tetragonal calcium titanium trioxide (space group P4/mbm) | GGA-PBEsol | conduction-band effective mass 0.56 m_e
BaZrHf2O7 (space group C2) | AM05 | computed band gap Eg 3.62 eV
orthorhombic GaAl₃P₂Sb₂ (space group Amm2) | GGA-PBEsol | computed band gap Eg 0.42 eV
orthorhombic ordered In₀.₂₅Al₀.₇₅P (space group Amm2), +1% biaxial strain in the (100) plane | GGA-PBEsol (remark: without LO-TO splitting) | maximum zone-center phonon frequency (no LO-TO splitting) 420 cm-1
URu3B2 (space group P6/mmm) | PET-OMat-S (machine-learned potential) | E_form -0.45 eV per atom
tetragonal MoWIr₄Ga₂ (space group P4/mmm) | HSE | computed band gap Eg 0.00 eV
ZrTa3Zn2 (space group Fmm2) | GGA-PBEsol | mean atomic volume 16.9 Å^3/atom
CsGeSbCl6 (space group P312) | GGA-PBEsol | E_form -1.16 eV per atom
tetragonal AgNa₂VSe₄ (space group I4̄2m) | r²SCAN | conduction-band effective mass 1.43 m_e
monoclinic SnHfBr₆ (space group C2/m) | PET-OMat-S+D3(BJ) (machine-learned potential) | mean atomic volume 32.8 Å^3/atom
Y2ScInN4 (space group Pmm2) | GGA-PBEsol | E_form -1.39 eV per atom
orthorhombic ordered Ti₁.₅Hf₁.₅V (space group Immm), at 4 GPa | mBEEF | density of electronic states g(E) within roughly 0.2 eV on either side of the Fermi level 1.742 states/eV per atom
cubic LiVOsSn (space group F4̄3m), on the lattice of LiNbOsSn | r²SCAN | VRH shear modulus G 34.93 GPa | modulus of elasticity (Hill average) 95.78 GPa | C11 179.4 GPa | C12 96.07 GPa | C44 31.04 GPa
MnCu2Ga (space group P4/mmm) | GGA-PBEsol (remark: not the ground state; doubtful: it relaxed to a cell whose proportions differ from the given one's by over 8%) | frequency of the lowest Γ-point optical mode (negative values denote imaginary frequencies) 155.7 cm-1
orthorhombic ScHSSe (space group Cmc2₁), +3% biaxial strain in the (010) plane | r²SCAN+D3(BJ) | harmonic mean of the directional hole effective masses 0.709 m_e | median photon energy of the optical transitions 5.149 eV | energy relative to the unstrained structure 12.59 meV per atom | average in-plane stress (tensile positive) 3.049 GPa
tetragonal AgCu₂I₄ (space group P4̄2m), +1% biaxial strain in the (110) plane | r²SCAN | density of electronic states g(E) within roughly 0.2 eV on either side of the Fermi level 0.787 states/eV per atom | energy relative to the unstrained structure 0.907 meV per atom | average in-plane stress (tensile positive) 0.390 GPa
tetragonal RhCo₂Ni₂Al₅ (space group P4/mmm) | HSE | E_form -0.73 eV per atom
cubic Fr₂NiF₆ (space group Fm3̄m), +1.5% biaxial strain in the (001) plane | HSE (remark: doubtful) | harmonic mean of the directional hole effective masses 2.835 m_e
trigonal BaOsPtO₆ (space group P3̄1c) | MACE-MPA-0 (machine-learned potential) | mean atomic volume 15.9 Å^3/atom
tetragonal Zr₄MnCu (space group P4/mmm) | GGA-PBEsol | density of electronic states g(E) within roughly 0.2 eV on either side of the Fermi level 1.163 states/eV per atom
monoclinic Ta₂Nb₂C₅ (space group Cm), +1.2% biaxial strain in the (001) plane | PET-OMat-S (machine-learned potential) | mean atomic volume 12.4 Å^3/atom
orthorhombic IrNi₅ (space group Cmmm) | SevenNet-0 (machine-learned potential) | bulk elastic modulus 241 GPa
tetragonal ordered MnAl₀.₅Ga₀.₅ (space group P4/mmm) | GGA-PBEsol | polycrystalline longitudinal elastic wave velocity vl 6.217 km s⁻¹ | transverse sound velocity vt of the polycrystalline aggregate 3.519 km s⁻¹ | elastic-constant Debye temperature TD 498.9 K
monoclinic Cu₂SiS₃ | HSE | average distance from the S site to its 4 nearest neighbors 2.263 Å